## decomposition of surface-bound NH₃ to surface-bound NH₂ and H on Rh(111) with 6.0 coadsorbed N atoms per nm², cell cross-section 1.01 nm^2
harmonic transition-state theory on r2SCAN+rVV10//rev-vdW-DF2 results
remark: the same calculation in rev-vdW-DF2 missed its lab check on clean surfaces' barriers; the layer rearranges into a lower form than its reference; the layer has a lower arrangement that the search missed; the slab's lower magnetic state isn't used
log10 of the reverse reaction rate per site in s⁻¹ at unit coverages and 300 °C: 4.6

## SiI₃(ads) → SiI₂(ads) + I(ads) on Si-terminated RhSi(011) (MnP type, axes b < a < c)
harmonic transition-state theory on r2SCAN+rVV10//rev-vdW-DF2 results
remark: the same calculation in rev-vdW-DF2 missed its lab check on barriers; no saddle, as the path falls straight to the products; a reactant or product has no intact minimum
log10 of the reverse reaction rate per site in s⁻¹ at unit coverages and 300 °C: 7.1